r2SCAN meta-GGA run on yttrium indium carbide Y3InC2 (space group #59) finished: crystallographic density Dx = 5.29 g/cm^3, decomposition energy (negative if stable) = 160 meV per atom, cohesive energy per atom = 5.44 eV per atom, DOS(EF) = 0.35 per eV per atom
r2SCAN meta-GGA run on Ge1 Ru1 S4 Sn2 (space group #9) finished: crystallographic density Dx = 5.16 g/cm^3, cohesive energy per atom = 3.93 eV per atom
r2SCAN meta-GGA run on intermetallic LaZn10Al (space group #141) finished: crystallographic density Dx = 7.16 g/cm^3, decomposition energy (negative if stable) = 7 meV per atom, cohesive energy per atom = 2.11 eV per atom, DOS(EF) = 0.31 per eV per atom
r2SCAN meta-GGA run on strontium vanadium oxide SrV2O4 (space group #14) finished: crystallographic density Dx = 5.36 g/cm^3, cohesive energy per atom = 6.01 eV per atom
r2SCAN meta-GGA run on potassium tin antimonide KSnSb (space group #186) finished: crystallographic density Dx = 4.17 g/cm^3, decomposition energy (negative if stable) = 26 meV per atom, cohesive energy per atom = 2.63 eV per atom
r2SCAN meta-GGA run on Cd1 Mg2 Sb6 Sr3 Zn3 (space group #157) finished: crystallographic density Dx = 5.18 g/cm^3, decomposition energy (negative if stable) = 13 meV per atom, cohesive energy per atom = 2.68 eV per atom
r2SCAN meta-GGA run on O14 Sc1 Si4 Y3 (space group #3) finished: crystallographic density Dx = 3.88 g/cm^3, decomposition energy (negative if stable) = 4 meV per atom, cohesive energy per atom = 6.89 eV per atom
r2SCAN meta-GGA run on Cu2MgO4 (space group P2/c) finished: crystallographic density Dx = 4.70 g/cm^3, decomposition energy (negative if stable) = 82 meV per atom, cohesive energy per atom = 4.20 eV per atom
r2SCAN meta-GGA run on intermetallic Fe8Co3Cu (space group #123) finished: crystallographic density Dx = 8.28 g/cm^3, decomposition energy (negative if stable) = 61 meV per atom, cohesive energy per atom = 4.68 eV per atom, DOS(EF) = 0.63 per eV per atom
r2SCAN meta-GGA run on B1 O4 W1 (space group #38) finished: crystallographic density Dx = 7.41 g/cm^3, decomposition energy (negative if stable) = 126 meV per atom, cohesive energy per atom = 6.50 eV per atom
r2SCAN meta-GGA run on yttrium copper zinc silicide Y2Cu3Zn12Si2 (space group #166) finished: crystallographic density Dx = 7.09 g/cm^3, cohesive energy per atom = 2.73 eV per atom, DOS(EF) = 0.174 per eV per atom
r²SCAN+rVV10 run on Al1 As4 Ge2 Li1 (space group #82) finished: crystallographic density Dx = 4.42 g/cm^3, decomposition energy (negative if stable) = 29 meV per atom, cohesive energy per atom = 3.51 eV per atom
r2SCAN meta-GGA run on Hf1 O6 Te2 (space group #12) finished: crystallographic density Dx = 6.31 g/cm^3, decomposition energy (negative if stable) = 109 meV per atom, cohesive energy per atom = 4.99 eV per atom
r2SCAN meta-GGA run on platinum uranium sulfide Pt2US4 (space group #88) finished: crystallographic density Dx = 9.12 g/cm^3, decomposition energy (negative if stable) = 45 meV per atom, cohesive energy per atom = 5.14 eV per atom
r2SCAN meta-GGA run on intermetallic PaUTi (space group #12) finished: crystallographic density Dx = 14.25 g/cm^3, decomposition energy (negative if stable) = 12 meV per atom, cohesive energy per atom = 5.55 eV per atom, DOS(EF) = 0.86 per eV per atom
vdW-DF-cx run on Sn4SbTe7 (space group P-3m1) finished: crystallographic density Dx = 6.59 g/cm^3, decomposition energy (negative if stable) = 21 meV per atom, DOS(EF) = 0.46 per eV per atom
r2SCAN meta-GGA run on intermetallic Fe2Ir3Sn (space group #65) finished: crystallographic density Dx = 15.31 g/cm^3, decomposition energy (negative if stable) = 87 meV per atom, cohesive energy per atom = 5.79 eV per atom, DOS(EF) = 0.42 per eV per atom
r2SCAN meta-GGA run on intermetallic MgCu2HgSn2 (space group #115) finished: crystallographic density Dx = 8.04 g/cm^3, decomposition energy (negative if stable) = 66 meV per atom, cohesive energy per atom = 2.78 eV per atom, DOS(EF) = 0.32 per eV per atom
HSE06 hybrid DFT run on Sm2Pt2O7 pyrochlore finished: crystallographic density Dx = 9.79 g/cm^3, decomposition energy (negative if stable) = -113 meV per atom
r²SCAN+D4 run on HfSeS (space group P3m1) finished: crystallographic density Dx = 6.61 g/cm^3, decomposition energy (negative if stable) = 2 meV per atom
r²SCAN+rVV10 run on Al1 As2 Ga9 Se2 Si1 Te11 Zn2 (space group #1) finished: crystallographic density Dx = 5.27 g/cm^3, decomposition energy (negative if stable) = 52 meV per atom, cohesive energy per atom = 3.22 eV per atom
r2SCAN meta-GGA run on tin oxide Sn4O7 (space group #14) finished: crystallographic density Dx = 6.55 g/cm^3, decomposition energy (negative if stable) = 5 meV per atom, cohesive energy per atom = 4.77 eV per atom
r²SCAN+rVV10 run on Ba3 Mg1 S3 Te2 (space group #193) finished: crystallographic density Dx = 4.87 g/cm^3, decomposition energy (negative if stable) = 28 meV per atom, cohesive energy per atom = 4.44 eV per atom, DOS(EF) = 0.13 per eV per atom
r2SCAN meta-GGA run on silver indium aluminum telluride Ag2InAlTe4 (space group #17) finished: crystallographic density Dx = 5.56 g/cm^3, decomposition energy (negative if stable) = 2 meV per atom, cohesive energy per atom = 3.01 eV per atom